When Li$_{2}$SiO$_{3}$ [Cmc2$_{1}$] is calculated with r2SCAN+rVV10, the formation energy is -2.77 eV/atom. When it is measured, the formation enthalpy is -1648.1 kJ/mol (298 K). We ran r2SCAN+rVV10 on TlTaOI$_{4}$ [C2/m] and found that its density is 6.78 g/cm³, its energy above competing phases is 0 meV/atom and its cohesive energy is 3.88 eV/atom. When Na2NbSbO6 [P21/c] is calculated with r2SCAN, the density is 5.13 g/cm³, the energy above competing phases is 11 meV/atom and the cohesive energy is 5.07 eV/atom. We ran r2SCAN on ScAlCO [R-3m] (remark: without LO-TO splitting) and found that its highest zone-center phonon frequency is 759 cm-1. We ran r2SCAN on Zn$_{2}$TaN$_{3}$ [Cmc2$_{1}$] and found that its mean electron effective mass is 0.79 m_e. When NaAlTe$_{2}$ [Fdd2] is calculated with r2SCAN+rVV10, the volume is 31.5 Å³/atom. We ran r2SCAN on Ni$_{2}$PdGe [I4/mcm] and found that its formation energy is -0.23 eV/atom. We ran r2SCAN on LiAuSn [F-43m] and found that its least plasma energy over polarisations is 7.24 eV, its share of sunlight that a flat surface absorbs is 20 %, its plasmonic quality −ε1/ε2 at 633 nm is 2.91, its reflectance at 633 nm is 86 % and its transmittance of daylight through a film 10 nm thick is 52 %. We ran r2SCAN+rVV10 on CsCrF$_{7}$ [R3] and found that its density is 3.93 g/cm³, its energy above competing phases is 91 meV/atom and its cohesive energy is 3.56 eV/atom. When SrLu2Pd3 [P4/mmm] is calculated with r2SCAN, for the best-conducting or the mean polarisation, the energy of the lowest plasmon for the best-conducting or the mean polarisation is 11.14 eV. When Sr$_{3}$Ca$_{2}$Au$_{2}$O$_{8}$ [Fmmm] is calculated with r2SCAN, the net magnetic moment is 0.00 μB/atom. When RbCuO [Cmcm] is calculated with the Bethe-Salpeter equation (on r2SCAN's bands), the binding energy of the lowest singlet exciton by the Bethe-Salpeter equation is 0.723 eV, the height of the first bright exciton above the lowest singlet is 252 meV, the total oscillator strength of the first bright exciton is 1.60 per nm³, the best-polarised oscillator strength of the first bright exciton is 4.8 per nm³ and the height of the lowest singlet exciton above the lowest triplet is 114.1 meV.